Calculated properties

According to LAK ΔSCF on r2SCAN geometries, a metal with a share of the trapped electrons at an O vacancy (charge 0) in amorphous In-Ga-Zn oxide (In:Ga:Zn = 3:2:1) (remark: not checked against measurements; a learned potential made the glass; some sites may ionize in a larger cell; some sites aren't minima in HSE06) has a core-level In 3d binding-energy shift (relative to its element's mean in the defect-free film, mean over 9 sites where that is In) of -0.43 eV, a core-level In 3d binding-energy shift (relative to its element's mean in the defect-free film, lowest of 9 sites where that is In) of -1.03 eV, a core-level In 3d binding-energy shift (relative to its element's mean in the defect-free film, highest of 9 sites where that is In) of 0.28 eV and a scatter (1σ) of the core-level In 3d binding-energy shift (over 9 sites where that is In) of 0.36 eV. At the HSE06 on r2SCAN geometries level, a Ga atom (bonded to 4 O; 3.48 Å from the defect) at interstitial H (charge -1; as a hydroxyl; nearest metals Zn at 2.3 Å, In at 2.5 Å, In at 2.6 Å, In at 3.0 Å and Ga at 3.5 Å) in low-density amorphous InGaZnO<sub>4</sub> (5.53 g/cm³) (remark: such values missed their lab check; a learned potential made the glass; metals trap two of the electrons, and in HSE06 such forms are almost never as stable as charge +1; includes a lasting rearrangement of the glass) shows a quadrupole coupling C_Q of ⁷¹Ga of -24.3 MHz. According to ωB97X-D3(BJ), gaseous SnHBr2 (name: dibromohydridotin) has a harmonic wavenumber (mode 1 of 6 in ascending order) of 74 cm-1, a harmonic wavenumber (mode 2 of 6 in ascending order) of 261 cm-1, a harmonic wavenumber (mode 3 of 6 in ascending order) of 277 cm-1, a harmonic wavenumber (mode 4 of 6 in ascending order) of 482 cm-1, a harmonic wavenumber (mode 5 of 6 in ascending order) of 518 cm-1 and a harmonic wavenumber (mode 6 of 6 in ascending order) of 1843 cm-1. According to HSE06 ΔSCF on r2SCAN+rVV10 geometries, an I atom (in HI2Si; bonded to Si; one of 2 alike) of reacted SiH2I2 (split into HI2Si (on O) and H (on Si)) on dried amorphous SiO2, with strained, exposed Si and 1.4 free OH per nm² (coverage 0.69 per nm²) (remark: not checked against measurements; one small patch, and a learned potential made the glass; the surface is metastable, as it has a lower form; other products may be lower) has a core-level I 3d5/2 binding-energy shift (relative to I bonded to Si in gaseous SiH2I2) of -0.65 eV. According to LAK on r2SCAN geometries, an O atom (bonded to 3 In at 2.06 to 2.23 Å) in amorphous form of In<sub>2</sub>O<sub>3</sub> (quenched sample no. 3, free of defects) (remark: such values missed their lab check; a learned potential made the glass; the sign means little, as η is near 1) has a quadrupole coupling C_Q of ¹⁷O of 1.70 MHz. At the r2SCAN level, ZnO (P63mc) with Ga on 6.25% of the Zn sites (2.6×10²¹ cm⁻³) (periodic array of neutral dopants, at the undoped r2SCAN lattice, no spin-orbit coupling) (remark: not checked against measurements) shows a Fermi level above the conduction band edge (undoped host with as many electrons in rigid bands) of 1.769 eV and a density of states at the Fermi level (undoped host with as many electrons in rigid bands) of 3.3e+21 per eV per cm³. At the HSE06 level, Ce-doped m-Hf<sub>0.5</sub>Zr<sub>0.5</sub>O<sub>2</sub> (P21/c), 12.5 cat% Ce (stress-free, Hf<sub>14</sub>Zr<sub>14</sub>Ce<sub>4</sub>O<sub>64</sub> SQS supercell, one configuration) shows a mean static permittivity (at fixed strain) of 19.8, a lowest principal static permittivity (at fixed strain) of 17.2, a middle principal static permittivity (at fixed strain) of 20.2 and a highest principal static permittivity (at fixed strain) of 22.0. According to HSE06, Si on Hf's site next to a vacancy of Hf in monoclinic HfO2 (P21/c) (charge -3, spin 1/2, about C1 symmetry, nucleus: O with 4 Hf at 2.13 to 2.24 Å, 2.75 Å from the atom with the most spin) has a net p spin on the atom (in its PAW sphere) of 0.014 electrons. At the transition-state theory on HSE06-D3(BJ)//r2SCAN+rVV10 level, the reaction MoCl5 → MoCl4* + Cl* at a full inhibitor layer of hexafluoroacetylacetone (enol) (bound by Hhfac + OH* → C5HO2F6* + H2O; 2.7 per nm²) on amorphous Al<sub>2</sub>O<sub>3</sub> film surface with an areal OH density of 7.2/nm² (1.11 nm² slab cell, gas phase at 10 Pa) (remark: not checked against measurements; a product has no bond to the surface, and might desorb; a surface atom is drawn up, over an unknown barrier; an unconfirmed saddle; one patch of a glass that a learned potential made; other bonds change too; the slab has a lower form; with estimated vibrations) shows a log10 of the reverse rate constant in s⁻¹ (400 °C) of -2.2. At the rev-vdW-DF2 level, the band of the C-H stretch of CH3 bonded to N (the highest in wavenumber of 3 such; one mode per cell) at the reacting site after the step N-H* + SiMe2(NMe2)2 → N-SiMe(NMe2)2* + CH4 on β-Si3N4(0001) with 6.0 NH2 and 6.0 NH per nm² (1.5 nm² cell) (remark: not checked against measurements; the product may have lower forms) shows an infrared intensity (per cell, field normal to the surface) of 4.2 km/mol. According to PBEsol ΔSCF on r2SCAN+rVV10 geometries, an O atom (in CO; bonded to C) of the adsorbed product of the step Mo(CO)6 → Mo(CO)5* + CO* on adsorbate-free Pt (111) facet (coverage = 0.94/nm2) (remark: not checked against measurements; the program warned about the relaxation's electronic state; the product may have lower forms) has a core-level O 1s binding-energy shift (relative to O bonded to C in gaseous hexacarbonylmolybdenum, after adding the adsorbate-free surface's work function) of -3.52 eV. According to r2SCAN+rVV10, the reaction HfCl4 → HfCl3* + Cl* on (2×1)-O/W(110) with 1/2 ML of O at 3-fold sites (simulation cell cross-section 1.13 nm²) (remark: not checked against measurements) has a reaction energy (from the separated reactants to the adsorbed products) of -2.35 eV. At the RPBE//rev-vdW-DF2 level, AlClF* dissociation to AlF* + Cl* on the NiAl(110) surface exposing both Al and Ni (remark: this method puts whole depositions too far uphill) shows a reaction energy (each species adsorbed separately) of 0.68 eV. According to r2SCAN + a Boltzmann size-effect model, LaOs2Si2 (I4/mmm) (averaged over orientations, single crystal with fully diffuse surfaces) (remark: not checked against measurements; its bulk resistivity comes from a calculation that missed its lab check) has a thin-film resistivity at 295 K (5 nm thick) of 40.4 μΩ cm, a thin-film resistivity at 295 K (10 nm thick) of 31.1 μΩ cm, a thin-film resistivity at 295 K (20 nm thick) of 26.1 μΩ cm and a thin-film resistivity at 295 K (50 nm thick) of 23.3 μΩ cm. At the RPBE//rev-vdW-DF2 level, the reaction Ru(acac)3(g) + 3/2 CH3OH(g) → Ru(s) + 6 C2H4(g) + 3 CO2(g) + 3/2 HCHO(g) (acac: acetylacetonate) (remark: this method missed its lab check, putting depositions too far uphill) shows an electronic reaction energy of 2.26 eV, a reaction free energy with each gas at 1 bar (200 °C) of -4.29 eV, a reaction free energy with each gas at 1 bar (300 °C) of -5.51 eV and a reaction free energy with each gas at 1 bar (400 °C) of -6.72 eV. According to HSE06, Mo_Se in free-standing monolayer 2H-WSe<sub>2</sub> (remark: not checked against measurements) has a formation energy when neutral (from bcc Mo and solid Se) of 5.07 eV. At the B2GP-PLYP-D3(BJ)//ωB97X-D3(BJ) level, the reaction Ti(CF<sub>3</sub>)Cl<sub>3</sub>(g) + e⁻ → TiCl<sub>3</sub>(g) + CF<sub>3</sub>⁻(g) (remark: not checked against measurements) shows a thermochemical threshold energy at 0 K of 0.44 eV. According to transition-state theory on rev-vdW-DF2//r2SCAN+rVV10, the etch step (*Si)SiBr3 → *SiBr + SiBr2(g) (SiBr2 leaving; once the site has reacted with 2 HBr) on Si(100)-(2×1), with one H on each dimer atom (1.18 nm² cell) (remark: r2SCAN+rVV10 missed its lab check on barriers; the products lie above the transition state; the saddle may be that of another motion) has a log10 of the rate constant of crossing the barrier in s⁻¹ (25 °C) of -7.5, a log10 of the rate constant of crossing the barrier in s⁻¹ (250 °C) of 1.3 and a log10 of the rate constant of crossing the barrier in s⁻¹ (600 °C) of 6.1. At the PBEsol level, diffusion of O along the Σ3 (112) symmetric tilt grain boundary with a [1-10] tilt axis in bcc Mo (remark: the same calculation in r2SCAN missed its lab check) shows an activation energy including any defect formation (along [1-10]) of 0.98 eV and an activation energy including any defect formation (along [11-1]) of 1.27 eV. According to r2SCAN+rVV10, the ligand transfer F* + SiCl2(CH3)2 → Cl* + SiFCl(CH3)2, which hands Cl to a top Mg atom (originally bonded to 5 F) on MgF<sub>2</sub>(110) (1.58 nm^2 surface supercell) (remark: not checked against measurements) has an adsorption energy before reaction (negative if bound) of -1.05 eV and a reaction energy (from the separated reactants to the adsorbed products, before desorption) of -0.96 eV. At the r2SCAN level, an O atom (bonded to 1 Ga and 2 Zn; 3.87 Å from the defect) at interstitial H (charge +1; as a hydroxyl; nearest metals Zn at 2.6 Å, In at 2.6 Å, In at 2.8 Å, Zn at 2.8 Å and Ga at 3.0 Å) in amorphous In-Ga-Zn oxide (In:Ga:Zn = 1:1:2) (remark: not checked against measurements; a learned potential made the glass; without the cell's charged background, about 0.2 eV higher per unit of positive charge; with the core hole its sign may differ) shows an initial-state O 1s binding-energy shift (relative to its element's mean in the defect-free film) of -0.24 eV and an initial-state O 1s binding-energy shift (relative to the same atom without the defect) of -0.07 eV. According to LAK on r2SCAN geometries, an O atom (neighbours In at 2.11 Å (which has 4 O), In at 2.19 Å (6 O), In at 2.22 Å (6 O), In at 2.35 Å (6 O); 2.61 Å from the defect) at an O vacancy (charge +1; the missing O was bonded to 2 In and 1 Ga; nearest metals Ga at 1.7 Å, In at 2.2 Å, In at 2.4 Å, Ga at 3.2 Å and Zn at 3.4 Å) in amorphous In-Ga-Zn oxide (In:Ga:Zn = 3:1:2) (remark: not checked against measurements; a learned potential made the glass; it may ionize in a larger cell; this form is never the stable one in HSE06) has an isotropic ¹⁷O hyperfine coupling of -82.0 MHz, a principal ¹⁷O hyperfine value (smallest in size) of -66.0 MHz, a principal ¹⁷O hyperfine value (middle in size) of -67.0 MHz and a principal ¹⁷O hyperfine value (largest in size) of -114 MHz. At the RPBE on r2SCAN+rVV10 geometries level, one nickel atom on an unsupported hexagonal BN monolayer with a 21.8° tilt boundary of five- and seven-membered rings, with N-N bonds (remark: the same calculation in r2SCAN+rVV10 missed its lab check) shows a binding energy (at its deepest site, against the free atom, positive if bound) of 1.86 eV, an energy relative to the free atom (at the transition state for passing through) of 0.08 eV, an energy relative to an adatom on the pristine sheet (at its deepest site) of -1.43 eV and an energy relative to an adatom on the pristine sheet (at the transition state for passing through) of 0.51 eV. At the B2GP-PLYP-D3(BJ)//ωB97X-D3(BJ) level, gaseous Ti(iPr)(OMe)3 (name: isopropyltrimethoxotitanium) (remark: not checked against measurements) shows a vertical ionization energy of 8.00 eV, an adiabatic ionization energy of 7.17 eV, an adiabatic electron affinity of 0.08 eV and an anion vertical detachment energy of 0.87 eV. According to r2SCAN, Si<sub>i</sub> in boron nitride (F-43m, cubic) (remark: may be far off, from a poor partition) has a Bader charge of the Si atom (defect charge +4) of 3.24 e. At the r2SCAN with HSE06 band edges level, Fe<sub>i</sub> in zinc-blende gallium(III) phosphide (remark: a lower state may be missing) shows a highest stable charge of 2 e and a lowest stable charge of 0.00 e. At the PBEsol level, Ir5 cluster on Ir(111) (lowest-energy geometry found, no chemical reaction with the support) (remark: the same calculation in r2SCAN+rVV10 missed its lab check) shows a binding energy per atom against isolated adatoms (positive if bound) of 0.95 eV, an energy per atom relative to the bulk metal of 1.29 eV, a binding energy per atom against free atoms (positive if bound) of 7.09 eV and an energy to split into adsorbed clusters of 3 and 2 atoms of 1.83 eV. At the r2SCAN+rVV10 level, W adatom on a free-standing 1T-TiS<sub>2</sub> monolayer with a nearest-neighbour S divacancy across the layer, one vacancy in the top and one in the bottom face (as adsorbed, periodic sheet model with 46 atoms) shows a work function (on the atom's side) of 5.27 eV. According to PBE0-D3(BJ)//ωB97X-D3(BJ), the gas-phase ion-pair formation e⁻ + AuMe(C2H4) → AuMe⁻ + C2H4⁺ + e⁻ (remark: not checked against measurements) has a thermochemical threshold energy at 0 K of 10.85 eV. At the transition-state theory on rev-vdW-DF2//r2SCAN+rVV10 level, the reaction [C6H5N]H* + Ru(EtCp)2 → [C6H5N]Ru(EtCp)* + EtCpH (Ru(EtCp)2 = bis(ethylcyclopentadienyl)ruthenium) at a full inhibitor layer of aniline (bound by aniline → C6H6N* + ½ H2; 2.0 per nm²) on bare (0001) face of cobalt (1.47 nm² slab cell, gas phase at 10 Pa) (remark: not checked against measurements; with estimated vibrations) shows a log10 of the rate constant of the reaction from the adsorbed state in s⁻¹ (250 °C) of -9.7. At the PBE0-D3(BJ) level, the gas-phase reaction GaMe2Cl + H2O → GaMeCl(OH) + CH4 shows a magnitude of the transition state's imaginary frequency of 1388 cm-1, a O-H distance in the transition state (breaking bond) of 1.254 Å, a Ga-C distance in the transition state (breaking bond) of 2.182 Å, a C-H distance in the transition state (forming bond) of 1.409 Å and a Ga-O distance in the transition state (forming bond) of 1.956 Å. At the HSE06 level, the O-site N dopant in amorphous InGaZnO (In/Ga/Zn = 3/1/1) (In–O bond distances of 2.03, 2.06 and 2.09 Å at this oxygen site before the defect is introduced) (remark: a learned potential made the glass; not checked against measurements, and a related check on crystals missed; one site in one model) shows a transition level above valence band (+1/-1) of 1.95 eV.